With r2SCAN with HSE06 band edges, we obtain for oxygen-site carbon in anatase TiO2 (I4_1/amd) (remark: further charges may be stable) a luminescence band width at 300 K for capture of a hole by the defect with charge -2 of 0.58 eV. Calculations on cubic perovskite SrZrO3(100) (ZrO2 termination above SrO, from the bulk band edges) with r2SCAN yield an electron affinity of 1.05 eV. Calculations on a germanium-on-mercury antisite defect in ordered HgGeAs0.5P1.5 (C2) with r2SCAN with HSE06 band edges yield a (+1/+2) CTL above the VBM of 0.48 eV, a (+1/+2) CTL below the CBM of 0.01 eV, a (0/+1) CTL above the VBM of 0.49 eV and a (0/+1) CTL below the CBM of 0.00 eV. With HSE06, we obtain for indium-site beryllium in ZnInGaO4 (R3m) a (+2/+3) CTL above the VBM of 0.51 eV, a (+2/+3) CTL below the CBM of 2.52 eV, a (+1/+2) CTL above the VBM of 0.77 eV, a (+1/+2) CTL below the CBM of 2.26 eV, a (−1/+1) CTL above the VBM of 1.05 eV and a (−1/+1) CTL below the CBM of 1.98 eV. With r2SCAN+rVV10, we obtain for BaCu2Te2(210) (Pnma) (Cu termination above Cu and Ba) a tensile surface stress τ averaged over in-plane directions of -0.1 N/m. Calculations on Si on N's site in Sr(SCN)2 (C2/c) (in equilibrium with the phases into which the crystal would decompose) with r2SCAN with HSE06 band edges yield an E_form at the VBM (q = +3) of 3.83 eV, an E_form at the VBM (q = +2) of 4.40 eV, an E_form at the VBM (q = 0) of 7.15 eV and an E_form at the VBM (q = -1) of 10.19 eV. With r2SCAN with HSE06 band edges, we obtain for oxygen-site fluorine in cubic SrTiO3 (remark: further charges may be stable; The perfect crystal gains by a distortion that a defect or a carrier set off in another calculation, so it is probably unstable at 0 K, and these numbers are for the undistorted form) a (0/+1) CTL above the VBM of 3.34 eV and a (0/+1) CTL below the CBM of 0.00 eV. Calculations on Zr10Ga6N(10-11) (P-31m) (Zr termination above ZrGa) with r2SCAN yield a Δz of surface Zr (positive away from the slab center) of -0.33 Å. Calculations on RaPb2Sb2 (R-3m) with r2SCAN+rVV10 yield a formation energy per atom of -0.54 eV/atom. With r2SCAN with HSE06 band edges, we obtain for oxygen-site fluorine in Ca4Ta2O9 (P2_1/c) (4e (0.2, 0.7, 0.63)) (remark: further charges may be stable) a luminescence band width at 300 K for capture of a hole by the defect with charge 0 of 0.72 eV. With r2SCAN+rVV10, we obtain for the (001) surface of Ba2SiTe4 (P21/m) (ending in Ba over Te) a Δz of surface Ba (positive away from the slab center) of -0.40 Å. Calculations on a complex of a missing indium atom and indium-site titanium in bixbyite In2O3 with HSE06 (remark: the host may rearrange around Ti_In–v_In(+1)) yield a spin magnetic moment in the +1 charge state of 1 Bohr magnetons. With r2SCAN, we obtain for the (001) surface of α-PbO2-type GeO2 (Pbcn) (ending in O over Ge, from the bulk band edges) an electron affinity of 5.27 eV. Calculations on the (31-1) surface of Cs2Li3I5 (C2/m) (ending in Li over Cs) with r2SCAN+rVV10 yield a Δz of surface Li (positive away from the slab center) of -0.46 Å. With r2SCAN, we obtain for a random alloy of Gd1.75Bi0.25Sn2O7 (Fd-3m) a mean abs. μ_spin in Gd spheres of 6.85 Bohr magnetons. With r2SCAN+rVV10 with HSE06 band edges, we obtain for K on Ba's site in Ba3Al3As5 (R-3c) (site 12c at 0 0 0.1, in the growth that favours it most) an E_form at the VBM (q = 0) of 0.37 eV and an E_form at the VBM (q = -1) of 0.48 eV. Calculations on the (110) surface of Cu3O2(AsF6) (C2/m) (half a plane of F termination above O, 2 Cu, O, F and F and, on the other side, half a plane of F termination above 2 F) with r2SCAN+rVV10 yield a mean E_surf of 0.53 J/m^2 and an average of the principal surface stresses (mean of both faces, tension positive) of 0.0 N/m. With r2SCAN, we obtain for SrSi(AsO4)2(112) (C2/m) (O termination above O and As) a specific surface energy of 0.62 J/m^2. Calculations on selenium-site arsenic in GaSe (P-6m2) (Wyckoff 2i, x = 2/3, y = 1/3, z = 0.15, growth conditions giving the defect its lowest formation energy) with r2SCAN+rVV10 with HSE06 band edges yield an E_form at the VBM (q = 0) of 1.28 eV and an E_form at the VBM (q = -1) of 1.34 eV. Calculations on hydrogen at an interstitial site in ZnGeO3 ilmenite with HSE06 yield a (0/+1) CTL above the VBM of 4.40 eV and a (0/+1) CTL below the CBM of 0.02 eV. Calculations on the (001) surface of Ag2Al2TeSe3 (C2) (ending in Ag over Te, from the bulk band edges) with r2SCAN+rVV10 yield an IP of 5.60 eV. With r2SCAN+rVV10 with HSE06 band edges, we obtain for a gold-on-potassium antisite defect in K2AuP (Cmcm) a number of unpaired electrons in the 0 charge state of 0.00, a number of unpaired electrons in the -1 charge state of 1 and a number of unpaired electrons in the -2 charge state of 0.00. With HSE06, we obtain for a complex of aluminum-site magnesium and aluminum-site carbon in α-Al2O3 (R-3c) (remark: C_Al–Mg_Al(-4) has rearranged away from the named sites; the host may rearrange around C_Al–Mg_Al(-4); C_Al–Mg_Al(-4) may not be converged; the host may rearrange around C_Al(-3)) a pair binding energy (positive means attraction) for (C_Al-Mg_Al) (q = -4) from C_Al (q = -3) + Mg_Al (q = -1) of -0.78 eV. With r2SCAN, we obtain for Ge(SO3)2(001) (P2_1/c) (half a plane of O termination above S, O, O, Ge, O, O, S and 2 O, from the bulk band edges) an electron affinity of 4.93 eV. Calculations on SrAgTeF(102) (P4/nmm) (AgF termination above Te) with r2SCAN yield an energy of occupied surface states above the valence band maximum of 0.48 eV and a tensile surface stress τ averaged over in-plane directions of 0.4 N/m. Calculations on a magnesium divacancy in rock-salt MgO with HSE06 (remark: the host may rearrange around v_Mg–v_Mg(+1); a lower state of v_Mg–v_Mg(+1) may be missing; v_Mg–v_Mg(0) can rearrange into a lower defect; the host may rearrange around v_Mg–v_Mg(0)) yield a (0/+1) CTL above the VBM of 0.40 eV and a (0/+1) CTL below the CBM of 6.14 eV. Calculations on Cs2Te2(100) (Pbam) (Cs termination above Te, from the bulk band edges) with HSE06 yield an IP of 2.59 eV. With HSE06, we obtain for Bi3O2S3(118) (I4/mmm) (S termination above Bi, Bi and O2S2, from the bulk band edges) an electron affinity of 3.97 eV. With r2SCAN+rVV10, we obtain for BaBi2O4(100) (C2/m) (Bi termination above O, from the bulk band edges) an IP of 4.87 eV. With r2SCAN, we obtain for ordered CuGaTe0.5S1.5(20-1) (C2) (S termination above Ga, from the bulk band edges) an IP of 5.24 eV. Calculations on hydrogen at an interstitial site in YCuS2 (Pnma) with r2SCAN with HSE06 band edges yield a zero-phonon line (ZPL) for electron capture at q = 0 of 1.46 eV, a relaxation energy for electron capture in charge state 0 of 0.44 eV, an average phonon energy for electron capture in charge state 0 of 68 meV, a configuration-coordinate crossing-point barrier for electron capture by the 0 charge state of 0.59 eV, an Eem (radiative e⁻ capture, initial charge 0) of 1.02 eV and an emission bandwidth at 300 K for electron capture by a center of charge 0 of 0.44 eV. Calculations on a missing zinc atom in ZnInAlO4 (Cmcm) (Δμ at the growth limit of lowest defect ΔHf) with r2SCAN with HSE06 band edges yield a defect formation energy at mid-gap of 2.92 eV.